Simulation summary

## wurtzite CoO(0001) with 5.7 bridging OH per nm² (a model of cobalt's native oxide), reaction [C2H3O2]* + Ru(tmm)(CO)3 → [C2H3O2]Ru(tmm)(CO)2* + CO (Ru(tmm)(CO)3 = tricarbonyl(trimethylenemethane)ruthenium) at a full inhibitor layer of acetic acid (bound by AcOH + OH* → C2H3O2* + H2O; 5.7 per nm²), 1.40 nm² cell
r2SCAN+rVV10 results
remark: not checked against measurements; an unconfirmed saddle
E_TS relative to the separated reactants: 1.79 eV
activation energy E_a referenced to the adsorbed state: 2.21 eV

## bare Cu(111), ordered monolayer of the phosphonic acid C6H2F5O3P (R-PO(OH)2 → RPO3H* + ½ H2, R = pentafluorophenyl), 3.04 molecules per nm², 1 per cell
rev-vdW-DF2 results
remark: not checked against measurements
energy of reaction per attached molecule starting from the unfunctionalised substrate and the gas (negative if downhill): -1.60 eV
SAM formation energy per area vs the unfunctionalized surface and gas-phase precursor (favorable when negative): -4.9 eV/nm²
φ (uncoated substrate): 5.06 eV

## Mo(C6H6)_ads → Mo_ads + C6H6_ads on molybdenum (110)
RPBE//rev-vdW-DF2 results
E_a from the adsorbed reactant: 0.30 eV

## Cu2O(100) with 5.6 bridging OH/nm² (model of native copper oxide), reaction O-H* + Mo(cht)(CO)3 → O-Mo(CO)3(cht·H)* (Mo(cht)(CO)3 = tricarbonyl(cycloheptatriene)molybdenum), 1.43 nm² cell, gas at 10 Pa
transition-state theory on r2SCAN+rVV10 results
remark: this method missed its lab check on sticking probabilities; a higher saddle may lie on the way; the product can fall back, so it assumes a further step that takes 1 s; with estimated vibrations
log10 of net reaction events per site per second at 150 °C, disregarding competing reactions: -6.1
log10 of net reaction events per site per second at 250 °C, disregarding competing reactions: -7.9
log10 of net reaction events per site per second at 350 °C, disregarding competing reactions: -9.1
log10 of net reaction events per site per second at 450 °C, disregarding competing reactions: -9.9

## H/Ge(110) (H-capped everywhere but the reacting site), band of the bend of SiH bonded to two Cl and Ge (the higher in wavenumber of 2 such; one mode per cell) at the reacting site after the step SiH2Cl2(g) → SiHCl2* + H* (at two bonded surface atoms (bare Ge and bare Ge)), 1.4 nm² cell
r2SCAN+rVV10 results
remark: not checked against measurements; this method's intensities are noisy on Si and Ge, and weak ones by twofold or more; the product may have lower forms
IR band intensity per simulation cell (electric field along the surface normal): 0.0 km/mol

## oxygen interstitial (O_i) in a-In-Ga-Zn-O with In:Ga:Zn = 10:1:1, at a site where it rests at charge 0 as a peroxide ion, with O bonded to In at 2.28 Å, In at 2.28 Å, and O bonded to Ga at 1.92 Å, In at 2.23 Å, In at 2.60 Å, Fermi level at the conduction band minimum, against ½O2
r2SCAN results
remark: a learned potential made the glass; not checked against measurements, and a related check on crystals missed; one site in one model
formation energy in charge state 0: 0.80 eV

## an intermediate of the gas-phase ligand exchange NiCl2 + BH3 → NiHCl + BH2Cl, triplet, with both the old and the new bonds
ωB97X-D3(BJ) results
sum of atomic spin populations over the first reactant: 1.84

## CH3CH2CH2 adsorbed on W(110)
r2SCAN+rVV10//rev-vdW-DF2 results
remark: the same calculation in rev-vdW-DF2 missed its lab check
E_f (vs. CH4(g), H2(g)): 0.82 eV

## hexagonal SiC (4H, P6₃mc) containing 3.8×10²⁰ P atoms/cm³ in place of 0.781% of the Si atoms, periodic array of neutral dopants, site beside 4 C (quasi-cubic), at the undoped r2SCAN lattice, site symmetry 3m, no spin-orbit coupling
TASK on r2SCAN geometries results
remark: not checked against measurements; another form is close in energy, and other methods may prefer it
ratio of free-electron concentration to dopant concentration: 1

## Co at the (10-12)[1-210] symmetric tilt grain boundary in hcp Ru, one solute atom per 0.69 nm²
r2SCAN results
remark: not checked against measurements
free-surface segregation energy, ΔE_seg^FS, relative to substitutional solute in bulk Ru, with the solute where cleavage leaves it (negative = segregation favored): -0.44 eV

## amorphous InGaZnO4, Ga atom (bonded to 5 O; to 6 O without the defect; 3.97 Å from the defect) at an O vacancy (charge +2; the missing O was bonded to 1 In, 1 Ga and 1 Zn; nearest metals In at 2.1 Å, Zn at 2.2 Å, Ga at 2.4 Å, Zn at 2.9 Å and Zn at 3.0 Å)
r2SCAN results
remark: such values missed their lab check; a learned potential made the glass
⁷¹Ga C_Q: 14.1 MHz
electric-field-gradient (EFG) asymmetry η: 0.35

## ferroelectric NbLiO3 (space group R3c, #161), substitutional tantalum impurity at the lithium site (TaLi)
DD-RSH-CAM results
remark: this charge state isn't settled
shortest Ta–O bond length, q = +4: 1.92 Å
Ta displacement from the ideal lattice site, charge state +4: 0.06 Å
shortest Ta–O bond length, q = +3: 1.92 Å
Ta displacement from the ideal lattice site, charge state +3: 0.09 Å
shortest Ta–O bond length, q = +2: 2.03 Å
Ta displacement from the ideal lattice site, charge state +2: 1.65 Å

## the gas-phase dissociative ionization e⁻ + MoS2 → MoS + S⁺ + 2 e⁻
ωB97M-V//ωB97X-D3(BJ) results
remark: not checked against measurements
thermochemical onset at 0 K: 14.87 eV

## solid Fe(tmeda)(hfac)2, molecular crystal, space group P21/c, 4 formula units per primitive cell
PBE0-D4//rev-vdW-DF2 results
remark: the same calculation in rev-vdW-DF2 missed its lab check on differences between like compounds
ΔE_sub (static, no vibrations): 104.9 kJ mol⁻¹
latent heat of sublimation at 298 K, estimated by subtracting 2RT from the static energy: 100.0 kJ mol⁻¹
D4 term of the sublimation energy excluding zero-point and thermal effects: 117.2 kJ mol⁻¹

## t-HfO2 (space group P42/nmc) with 75% Zr placed in adjacent cation planes in turn, the planes perpendicular to c of the polar phase, stress-free, Zr24Hf8O64 cell
LDA results
min(a_pc, b_pc, c_pc): 5.024 Å
intermediate pseudocubic lattice parameter: 5.025 Å
pseudocubic long-axis length: 5.109 Å

## gas-phase dissociation BEt2Cl → BEtCl + C2H5
r2SCAN-D4//ωB97X-D3(BJ) results
remark: not checked against measurements
ΔE_diss(0 K): 3.95 eV